Calculated properties

When an O atom (in ClMoO2; bonded to Mo; one of 2 alike) of reacted MoO2Cl2 (split into ClHMoO3 (with OH from the slab, with no bond to the surface) and Cl (on Zn)) on hydroxylated wurtzite-phase ZnO(10-10) carrying 3.0 terminal and 3.0 bridging OH with 3.0 co-adsorbed H₂O per nm² (at a coverage of 0.75/nm²) is calculated with HSE06 ΔSCF on r2SCAN+rVV10 geometries (remark: its lab check passed, but had no case like this; other products may be lower; less sure, as electrons probably drifted into a level that the hole pulls down), the binding energy E_b of the oxygen 1s level with respect to the vacuum level of the surface without adsorbates (calibrated to one measured line) is 536.30 eV and the O 1s binding energy shift relative to the substrate peak is 1.35 eV.

When a surface O atom (bonded to Al, and to Hf of the adsorbate; level with the adsorbate-free surface's top heavy atom) beside reacted Hf(NMe2)4 (split into C6H18HfN3 (on O) and C2H7N (with H from the slab, with no bond to the surface)) on AlN(10-10) fully covered with Al-OH and N-H groups (one OH per top Al, one H per top N) (at a coverage of 1.08/nm²) is calculated with r2SCAN on r2SCAN+rVV10 geometries (remark: the surface is metastable, as it has a lower form; other products may be lower), the Bader atomic charge q(O) in the electronic ground state is -1.48 e and the Bader charge on O in the core-hole state, including the charge of the hole is -0.85 e.

We ran r2SCAN on HSE06 geometries on the Ge_Al–Ca_Al center in α-aluminum oxide in R-3c (charge +1, spin 1/2, about C1 symmetry, nucleus: Al with 6 O at 1.80 to 2.01 Å, 1.99 Å from the atom with the most spin) (remark: the isotropic part lacks core polarization) and found that its ²⁷Al Fermi contact coupling A_iso is -13.3 MHz and its ²⁷Al dipolar hyperfine coupling b (A_∥ = a_iso + 2b) is 0.59 MHz.

When one impact of a neutral 50 eV Ar atom on bare m-HfO₂(-111) surface (at 75° polar incidence onto a 0 K slab, trajectory passing 1.67 Å from Hf 0.9 Å below the top and 1.94 Å from O 0.4 Å below the top, depths measured from the host's highest atom, positive downward, negative above) is calculated with r2SCAN molecular dynamics (remark: one trajectory, not a mean), the potential energy gain after 25.9 fs is 0.06 eV, the potential energy gain after 30.1 fs is 0.02 eV, the potential energy gain after 55.3 fs is 1.90 eV, the potential energy gain after 61.4 fs is 5.82 eV, the potential energy gain after 77.2 fs is 2.17 eV and the potential energy gain after 107.4 fs is 1.77 eV.

When the sublimation Mg2(thd)2(dmamp)2(s) → Mg2(thd)2(dmamp)2(g) (molecular crystal, space group P-1, 1 formula unit per primitive cell) is calculated with rev-vdW-DF2 (remark: this method missed its lab check on differences between like compounds), the ΔZPVE (solid → vapor) is -2.6 kJ/mol.

When the breaking of the Si-O bond in Si(OH)₂F-OH with H₂PO₄⁻ as the aqueous etching species (associative pathway, 3 additional explicit waters, etchant concentration 1 mol/L) is calculated with PBE0-D3(BJ)/SMD//B3LYP-D4 (remark: this method missed its lab check), the Gibbs free energy of the reactant complex relative to the separated reactants at 25 °C is -8.7 kJ/mol, the first transition-state free energy referenced to the reactants at infinite separation (silicon–oxygen bond formation, 25 °C) is 19.6 kJ/mol, the relative Gibbs energy of the intermediate adduct (25 °C, separated reactants taken as zero) is 7.3 kJ/mol, the G_rel of transition state 2 (H transfer and Si–O bond rupture, 25 °C, zero at the isolated reactants) is 26.4 kJ/mol and the Gibbs free energy of the product complex relative to the separated reactants at 25 °C is -8.5 kJ/mol.

We ran r2SCAN+rVV10 on tetragonal P4mm BaTiO₃ (001) grown on a SrO-terminated SrRuO₃(001) bottom electrode and capped with a Pd(001) top electrode, in short circuit (17 cation planes thick, ending in TiO2, cubic perovskite SrRuO3 and fcc Pd strained to fit the film, abrupt single-domain model, polarized away from the top interface, reached by spontaneous reversal from the opposite polarity, planes counted from the interface that the polarization points away from) (remark: not checked against measurements) and found that its out-of-plane component of the cation–anion relative polar displacement for cation layer 7 is 0.13 angstrom, its out-of-plane component of the cation–anion relative polar displacement for cation layer 8 is 0.11 angstrom, its out-of-plane component of the cation–anion relative polar displacement for cation layer 9 is 0.13 angstrom, its out-of-plane component of the cation–anion relative polar displacement for cation layer 10 is 0.11 angstrom, its out-of-plane component of the cation–anion relative polar displacement for cation layer 11 is 0.13 angstrom and its out-of-plane component of the cation–anion relative polar displacement for cation layer 12 is 0.11 angstrom.

We ran HSE06 ΔSCF on r2SCAN geometries on an O atom (neighbours Ga at 1.83 Å (which has 3 O), Ga at 1.90 Å (4 O), In at 2.15 Å (5 O); 3.0 Å from the defect) at an O vacancy holding one H (charge +1; as H on metal; the missing O was bonded to 3 Ga; nearest metals Ga at 1.9 Å, Ga at 2.2 Å, Ga at 2.5 Å, Ga at 3.4 Å and Ga at 3.4 Å) in amorphous In-Ga oxide (In:Ga = 1:5) (remark: not checked against measurements; a learned potential made the glass; includes a lasting rearrangement of the glass; without the cell's charged background, about 0.2 eV higher per unit of positive charge) and found that its O 1s core-level shift (CLS) from the mean O binding energy in the pristine film is -0.23 eV.